| formula | system | theory | remark | O 1s core-level shift (CLS) from the mean O binding energy in the pristine film [eV] |
|---|---|---|---|---|
| reduced-density amorphous InGaZnO$_{4}$ (ρ = 4.75 g cm⁻³) | O atom (neighbours Ga at 1.82 Å (which has 4 O), Zn at 1.86 Å (3 O), Zn at 1.88 Å (3 O); 3.32 Å from the defect) at an O vacancy (charge 0; the missing O was bonded to 1 In, 1 Ga and 1 Zn; nearest metals In at 1.7 Å, Ga at 1.7 Å, Zn at 2.4 Å, Ga at 3.0 Å and Zn at 3.7 Å) | HSE06 ΔSCF on r²SCAN geometries | not checked against measurements; a learned potential made the glass | 0.27 |